DFT results

crystal; space group; theory; result
SrRu₂O₆; P6₃/mcm; r²SCAN; "gap slope with pressure -5.7 meV/GPa; calculated gap slope with log volume 0.55 eV; calculated least direct gap slope with log volume 0.34 eV; log moment slope with log volume 0.21; hydrostatic bulk modulus 96.0 GPa"
Zr3Au4Ga2; C2/m; r²SCAN; "magnetisation 0.001 T; spin polarisation at Fermi level 7 %"
Li₂AlBS₄; I4̄; r²SCAN; "energy above hull 28 meV/atom; cohesive energy 4.26 eV/atom; density 2.15 g/cm³"
YAsP₄; P2₁/m; r²SCAN; "mean Bader charge (Y) 1.88 e; mean Bader charge (As) -0.38 e; mean Bader charge (P) -0.37 e"
C₁₆H₁₂BrMnN₂O₃S; P1̄; r2SCAN+rVV10; mean electron mass 16.00 electron masses
FeCu₃Al₆; P3m1; r²SCAN; "mean Bader charge (Fe) -3.16 e; mean Bader charge (Cu) -1.98 e; mean Bader charge (Al) 1.52 e"
KH₄F₅; I4₁/a; r2SCAN shifted to the HSE06 gap; "refractive index at 589 nm (across c) 1.30; refractive index at 589 nm (along c) 1.29"
Cu₈AgAl₄; Pmm2; r²SCAN; "plasma frequency 5.59 eV; rms Fermi velocity 8.15 ×10⁵ m/s; resistivity times mean free path 13.7 ×10⁻¹⁶ Ω m²; lowest plasma frequency 3.90 eV; highest plasma frequency 6.81 eV; resistivity times mean free path along best axis 9.98 ×10⁻¹⁶ Ω m²"